Calculations on tetragonal Ta3Si(110) [I-4] (t_film = 14.4 Å) with TASK yield an electronic DOS in a window of about ±0.2 eV centered on the Fermi energy of 0.577 states/eV per atom.
With r2SCAN meta-GGA, we obtain for tetragonal neptunium(100) [P4/nmm] (t_film = 6.8 Å) an electronic DOS in a window of about ±0.2 eV centered on the Fermi energy of 2.623 states/eV per atom.
Calculations on tetragonal Zr4GeSi(101) [P4/mcc] (t_film = 4.1 Å) with HISS yield an electronic DOS in a window of about ±0.2 eV centered on the Fermi energy of 0.609 states/eV per atom.
Calculations on monoclinic Mg2PdAu8(110) [C2/m] (t_film = 11.6 Å) with HISS yield an electronic DOS in a window of about ±0.2 eV centered on the Fermi energy of 0.234 states/eV per atom.
Calculations on the (110) surface of Pt4AuCu [P4/mmm] (7.8 Å film) with vdW-DF3-opt1 yield an electronic DOS in a window of about ±0.2 eV centered on the Fermi energy of 1.199 states/eV per atom.
Calculations on rhombohedral IrPt3Sb8(0001) [R-3] (t_film = 7.5 Å) with r2SCAN+rVV10+SOC yield an electronic DOS in a window of about ±0.2 eV centered on the Fermi energy of 0.545 states/eV per atom.
Calculations on tetragonal Fe3Co2Ni(110) [P4mm] (t_film = 6.9 Å) with HISS yield an electronic DOS in a window of about ±0.2 eV centered on the Fermi energy of 0.184 states/eV per atom, a spin polarisation in the vicinity of the Fermi level of 36.80 % and a max. atomic spin moment ms of 3.365 Bohr magnetons.
Calculations on monoclinic Ti3Cu2Al4 [C2/m] with HSE06 hybrid DFT yield an electronic DOS in a window of about ±0.2 eV centered on the Fermi energy of 0.407 states/eV per atom.
With r2SCAN meta-GGA, we obtain for cubic Y2FeGa6(111) [Fm-3m] (t_film = 14.8 Å) an electronic DOS in a window of about ±0.2 eV centered on the Fermi energy of 0.307 states/eV per atom, a spin polarisation in the vicinity of the Fermi level of -5.12 % and a max. atomic spin moment ms of 2.621 Bohr magnetons.
Calculations on monoclinic HfVS2Se2 [Cm] with DFT-LDA yield an electronic DOS in a window of about ±0.2 eV centered on the Fermi energy of 0.583 states/eV per atom, a spin polarisation in the vicinity of the Fermi level of 74.57 % and a max. atomic spin moment ms of 1.014 Bohr magnetons.
Calculations on cubic TiVRuSn [F-43m] with vdW-DF-cx yield an electronic DOS in a window of about ±0.2 eV centered on the Fermi energy of 0.291 states/eV per atom, an avg. Fermi velocity vF of 2.270 10⁵ m/s, a spin polarisation in the vicinity of the Fermi level of -45.20 % and a max. atomic spin moment ms of 2.212 Bohr magnetons.
With SOGGA, we obtain for monoclinic Rh3Pt7(100) [C2/m] (t_film = 13.7 Å) an electronic DOS in a window of about ±0.2 eV centered on the Fermi energy of 1.907 states/eV per atom.
Calculations on tetragonal AlSnS2(100) [I4/mcm] (t_film = 7.8 Å) with r2SCAN+SOC yield an electronic DOS in a window of about ±0.2 eV centered on the Fermi energy of 0.328 states/eV per atom.
With r2SCAN meta-GGA, we obtain for the (001) surface of Ni5Cu4 [I4/mmm] (7.0 Å film) an electronic DOS in a window of about ±0.2 eV centered on the Fermi energy of 0.824 states/eV per atom, a spin polarisation in the vicinity of the Fermi level of -65.40 % and a max. atomic spin moment ms of 0.781 Bohr magnetons.
Calculations on tetragonal BaPdCuGa2 [P4/nmm] with DFT-LDA yield an electronic DOS in a window of about ±0.2 eV centered on the Fermi energy of 0.499 states/eV per atom.
With r2SCAN+rVV10, we obtain for tetragonal Ru3GeSi2(110) [P4/mmm] (t_film = 8.3 Å) an electronic DOS in a window of about ±0.2 eV centered on the Fermi energy of 0.446 states/eV per atom.
With r2SCAN+rVV10, we obtain for monoclinic WCr5(110) [C2/m] (t_film = 11.0 Å) an electronic DOS in a window of about ±0.2 eV centered on the Fermi energy of 0.880 states/eV per atom.
Calculations on tetragonal Ta4W5(101) [I4/mmm] (t_film = 12.1 Å) with BEEF-vdW yield an electronic DOS in a window of about ±0.2 eV centered on the Fermi energy of 0.822 states/eV per atom.
Calculations on trigonal Nb3S4 [P-3m1] with HSE06+D3(BJ) yield an electronic DOS in a window of about ±0.2 eV centered on the Fermi energy of 0.228 states/eV per atom.
With HSEsol+SOC, we obtain for tetragonal Au2Cu(001) [I4/mmm] (t_film = 17.2 Å) (remark: doubtful) an electronic DOS in a window of about ±0.2 eV centered on the Fermi energy of 0.251 states/eV per atom.
With vdW-DF-C09, we obtain for hexagonal V2IrC(11-20) [P6_3/mmc] (t_film = 5.6 Å) an electronic DOS in a window of about ±0.2 eV centered on the Fermi energy of 0.954 states/eV per atom.
With r2SCAN meta-GGA, we obtain for the (100) surface of Ta2InSe2S2 [Imm2] (8.5 Å film) an electronic DOS in a window of about ±0.2 eV centered on the Fermi energy of 0.331 states/eV per atom.
Calculations on orthorhombic Mn6Co5Ga(010) [Cmmm] (t_film = 18.1 Å) with r2SCAN meta-GGA yield an electronic DOS in a window of about ±0.2 eV centered on the Fermi energy of 0.554 states/eV per atom, a spin polarisation in the vicinity of the Fermi level of -3.40 % and a max. atomic spin moment ms of 3.844 Bohr magnetons.
Calculations on hexagonal ruthenium monoboride(10-10) [P6_3/mmc] (t_film = 7.4 Å) with DFT (PBEsol) yield an electronic DOS in a window of about ±0.2 eV centered on the Fermi energy of 0.501 states/eV per atom.